DFT results

Formula  Space group  Functional  Result
Hf2ZrRu3  P-3m1, trigonal  r2SCAN  Drude plasma frequency 3.97 eV; rms band velocity at the Fermi level 7.33 ×10⁵ m/s; λ × ρ0 23.9 ×10⁻¹⁶ Ω m²; ħω_p,min 3.84 eV; ωp,max 4.03 eV; figure of merit ρλ along the optimal transport axis 23.3 ×10⁻¹⁶ Ω m²
Rh3IrGe4  Pm, monoclinic  r2SCAN  Drude plasma frequency 4.24 eV; rms band velocity at the Fermi level 4.83 ×10⁵ m/s; λ × ρ0 13.8 ×10⁻¹⁶ Ω m²; ħω_p,min 2.57 eV; ωp,max 5.96 eV; figure of merit ρλ along the optimal transport axis 7.53 ×10⁻¹⁶ Ω m²
Mg4Pd3Pt2  P-3m1, trigonal  r2SCAN  Drude plasma frequency 5.27 eV; rms band velocity at the Fermi level 7.51 ×10⁵ m/s; λ × ρ0 13.9 ×10⁻¹⁶ Ω m²; ħω_p,min 5.25 eV; ωp,max 5.29 eV; figure of merit ρλ along the optimal transport axis 13.6 ×10⁻¹⁶ Ω m²
Ir2InGa2  P4/mbm  r2SCAN  Drude plasma frequency 5.06 eV; rms band velocity at the Fermi level 7.80 ×10⁵ m/s; λ × ρ0 15.9 ×10⁻¹⁶ Ω m²; ħω_p,min 3.96 eV; ωp,max 5.53 eV; figure of merit ρλ along the optimal transport axis 13.7 ×10⁻¹⁶ Ω m²
YbMnSi2O7  C2  r²SCAN+U  Drude plasma frequency 0.32 eV; rms band velocity at the Fermi level 0.74 ×10⁵ m/s; λ × ρ0 522 ×10⁻¹⁶ Ω m²; ħω_p,min 0.10 eV; ωp,max 0.43 eV; figure of merit ρλ along the optimal transport axis 312 ×10⁻¹⁶ Ω m²
La2Au3Zn4Al  P-4m2  r2SCAN  Drude plasma frequency 4.76 eV; rms band velocity at the Fermi level 5.48 ×10⁵ m/s; λ × ρ0 12.4 ×10⁻¹⁶ Ω m²; ħω_p,min 3.31 eV; ωp,max 5.34 eV; figure of merit ρλ along the optimal transport axis 9.88 ×10⁻¹⁶ Ω m²
NiRuIr  Imm2  r2SCAN  Drude plasma frequency 5.97 eV; rms band velocity at the Fermi level 4.50 ×10⁵ m/s; λ × ρ0 6.62 ×10⁻¹⁶ Ω m²; ħω_p,min 5.40 eV; ωp,max 6.60 eV; figure of merit ρλ along the optimal transport axis 5.62 ×10⁻¹⁶ Ω m²
CaHg4F12  I4/mmm, tetragonal  r2SCAN  Drude plasma frequency 2.33 eV; rms band velocity at the Fermi level 3.38 ×10⁵ m/s; λ × ρ0 32.3 ×10⁻¹⁶ Ω m²; ħω_p,min 1.80 eV; ωp,max 3.14 eV; figure of merit ρλ along the optimal transport axis 20.3 ×10⁻¹⁶ Ω m²
Ti3AuO  Cmcm, orthorhombic  r2SCAN  Drude plasma frequency 2.51 eV; rms band velocity at the Fermi level 2.34 ×10⁵ m/s; λ × ρ0 19.3 ×10⁻¹⁶ Ω m²; ħω_p,min 1.67 eV; ωp,max 3.37 eV; figure of merit ρλ along the optimal transport axis 11.0 ×10⁻¹⁶ Ω m²
Sc5Pt2Sb  I4/mcm, tetragonal  r2SCAN  Drude plasma frequency 1.52 eV; rms band velocity at the Fermi level 1.83 ×10⁵ m/s; λ × ρ0 43.4 ×10⁻¹⁶ Ω m²; ħω_p,min 1.29 eV; ωp,max 1.90 eV; figure of merit ρλ along the optimal transport axis 30.1 ×10⁻¹⁶ Ω m²
Rb2Mn2USe6  C2/m  r²SCAN+rVV10  Drude plasma frequency 1.00 eV; rms band velocity at the Fermi level 2.43 ×10⁵ m/s; λ × ρ0 134 ×10⁻¹⁶ Ω m²; ħω_p,min 0.10 eV; ωp,max 1.62 eV; figure of merit ρλ along the optimal transport axis 55.2 ×10⁻¹⁶ Ω m²
ScNi6As4  P-6m2, hexagonal  r2SCAN  Drude plasma frequency 3.26 eV; rms band velocity at the Fermi level 3.48 ×10⁵ m/s; λ × ρ0 17.4 ×10⁻¹⁶ Ω m²; ħω_p,min 2.90 eV; ωp,max 3.88 eV; figure of merit ρλ along the optimal transport axis 12.7 ×10⁻¹⁶ Ω m²
ZrAs2  P4/nmm  r2SCAN  Drude plasma frequency 5.28 eV; rms band velocity at the Fermi level 8.08 ×10⁵ m/s; λ × ρ0 15.8 ×10⁻¹⁶ Ω m²; ħω_p,min 2.47 eV; ωp,max 6.22 eV; figure of merit ρλ along the optimal transport axis 11.9 ×10⁻¹⁶ Ω m²
Cr2Al3  P4132  r2SCAN  Drude plasma frequency 2.05 eV; rms band velocity at the Fermi level 2.70 ×10⁵ m/s; λ × ρ0 34.6 ×10⁻¹⁶ Ω m²
V11Ga  Immm, orthorhombic  r2SCAN  Drude plasma frequency 2.94 eV; rms band velocity at the Fermi level 1.97 ×10⁵ m/s; λ × ρ0 12.3 ×10⁻¹⁶ Ω m²; ħω_p,min 2.30 eV; ωp,max 3.85 eV; figure of merit ρλ along the optimal transport axis 7.80 ×10⁻¹⁶ Ω m²
Ca2Cu3As4  Ibam, orthorhombic  r2SCAN  Drude plasma frequency 2.98 eV; rms band velocity at the Fermi level 5.41 ×10⁵ m/s; λ × ρ0 31.2 ×10⁻¹⁶ Ω m²; ħω_p,min 2.93 eV; ωp,max 3.04 eV; figure of merit ρλ along the optimal transport axis 29.2 ×10⁻¹⁶ Ω m²
tin monophosphide  I4mm, tetragonal  r2SCAN  Drude plasma frequency 7.41 eV; rms band velocity at the Fermi level 13.9 ×10⁵ m/s; λ × ρ0 12.7 ×10⁻¹⁶ Ω m²; ħω_p,min 2.88 eV; ωp,max 8.85 eV; figure of merit ρλ along the optimal transport axis 8.98 ×10⁻¹⁶ Ω m²
Ni3IrGe2  Pmc2_1, orthorhombic  r2SCAN  Drude plasma frequency 2.62 eV; rms band velocity at the Fermi level 3.33 ×10⁵ m/s; λ × ρ0 25.0 ×10⁻¹⁶ Ω m²; ħω_p,min 1.72 eV; ωp,max 3.33 eV; figure of merit ρλ along the optimal transport axis 15.6 ×10⁻¹⁶ Ω m²
La2Co12As7  P-6  r2SCAN  Drude plasma frequency 1.90 eV; rms band velocity at the Fermi level 2.13 ×10⁵ m/s; λ × ρ0 32.9 ×10⁻¹⁶ Ω m²; ħω_p,min 1.29 eV; ωp,max 2.73 eV; figure of merit ρλ along the optimal transport axis 16.3 ×10⁻¹⁶ Ω m²
Fr4NaHg3F12  Im-3m, cubic  r2SCAN  Drude plasma frequency 1.25 eV; rms band velocity at the Fermi level 2.03 ×10⁵ m/s; λ × ρ0 68.1 ×10⁻¹⁶ Ω m²; spin polarisation of the current -100 %
YRu2SiC  Cmcm, orthorhombic  r2SCAN  Drude plasma frequency 3.39 eV; rms band velocity at the Fermi level 3.86 ×10⁵ m/s; λ × ρ0 17.6 ×10⁻¹⁶ Ω m²; ħω_p,min 2.83 eV; ωp,max 3.87 eV; figure of merit ρλ along the optimal transport axis 13.6 ×10⁻¹⁶ Ω m²
CaAlSi2  P-3m1  r2SCAN  Drude plasma frequency 2.64 eV; rms band velocity at the Fermi level 5.97 ×10⁵ m/s; λ × ρ0 44.8 ×10⁻¹⁶ Ω m²; ħω_p,min 1.57 eV; ωp,max 3.03 eV; figure of merit ρλ along the optimal transport axis 35.7 ×10⁻¹⁶ Ω m²
Gd3CCl3  I4132  r2SCAN  Drude plasma frequency 1.51 eV; rms band velocity at the Fermi level 2.80 ×10⁵ m/s; λ × ρ0 68.5 ×10⁻¹⁶ Ω m²; spin polarisation of the current 50 %
Cs2KPa2O7  I4/mmm, tetragonal  r2SCAN  Drude plasma frequency 1.43 eV; rms band velocity at the Fermi level 1.82 ×10⁵ m/s; λ × ρ0 49.9 ×10⁻¹⁶ Ω m²; ħω_p,min 0.62 eV; ωp,max 1.69 eV; figure of merit ρλ along the optimal transport axis 36.5 ×10⁻¹⁶ Ω m²
Ni5Rh2Pt2  C2/m, monoclinic  r2SCAN  Drude plasma frequency 5.08 eV; rms band velocity at the Fermi level 3.63 ×10⁵ m/s; λ × ρ0 8.86 ×10⁻¹⁶ Ω m²; ħω_p,min 4.72 eV; ωp,max 5.40 eV; figure of merit ρλ along the optimal transport axis 8.00 ×10⁻¹⁶ Ω m²
La2Pd3AgGe4  P-4m2, tetragonal  r2SCAN  Drude plasma frequency 4.74 eV; rms band velocity at the Fermi level 6.28 ×10⁵ m/s; λ × ρ0 14.1 ×10⁻¹⁶ Ω m²; ħω_p,min 3.70 eV; ωp,max 5.19 eV; figure of merit ρλ along the optimal transport axis 11.9 ×10⁻¹⁶ Ω m²
PuRuSi  Pnma  r2SCAN  Drude plasma frequency 1.10 eV; rms band velocity at the Fermi level 1.21 ×10⁵ m/s; λ × ρ0 53.2 ×10⁻¹⁶ Ω m²; ħω_p,min 0.82 eV; ωp,max 1.42 eV; figure of merit ρλ along the optimal transport axis 33.5 ×10⁻¹⁶ Ω m²
Ir2FeSi  P4/mmm, tetragonal  r2SCAN  Drude plasma frequency 4.97 eV; rms band velocity at the Fermi level 6.30 ×10⁵ m/s; λ × ρ0 14.0 ×10⁻¹⁶ Ω m²; ħω_p,min 2.10 eV; ωp,max 5.91 eV; figure of merit ρλ along the optimal transport axis 9.89 ×10⁻¹⁶ Ω m²
SrPd3As2  C2/m, monoclinic  r2SCAN  Drude plasma frequency 2.56 eV; rms band velocity at the Fermi level 3.29 ×10⁵ m/s; λ × ρ0 27.2 ×10⁻¹⁶ Ω m²; ħω_p,min 1.97 eV; ωp,max 3.22 eV; figure of merit ρλ along the optimal transport axis 18.7 ×10⁻¹⁶ Ω m²
Ba4Ag2Au5  P2/m, monoclinic  r2SCAN  Drude plasma frequency 2.58 eV; rms band velocity at the Fermi level 5.40 ×10⁵ m/s; λ × ρ0 46.2 ×10⁻¹⁶ Ω m²; ħω_p,min 2.05 eV; ωp,max 3.11 eV; figure of merit ρλ along the optimal transport axis 35.3 ×10⁻¹⁶ Ω m²
Ru2GeSi  P4/mmm  r2SCAN  Drude plasma frequency 6.23 eV; rms band velocity at the Fermi level 11.5 ×10⁵ m/s; λ × ρ0 15.0 ×10⁻¹⁶ Ω m²; ħω_p,min 6.21 eV; ωp,max 6.25 eV; figure of merit ρλ along the optimal transport axis 14.9 ×10⁻¹⁶ Ω m²
Ti2CN  P4/mmm  r2SCAN  Drude plasma frequency 5.91 eV; rms band velocity at the Fermi level 6.48 ×10⁵ m/s; λ × ρ0 9.40 ×10⁻¹⁶ Ω m²; ħω_p,min 5.78 eV; ωp,max 6.18 eV; figure of merit ρλ along the optimal transport axis 9.07 ×10⁻¹⁶ Ω m²